With MS-PBEl, we obtain for Sb substituting for Sn (site 2 of 2) in CaPd12Sn3 (space group P4/mmm) (1 in 6) a mean density of states in a window of roughly ±0.4 eV centred on EF of 0.512 states/eV per atom.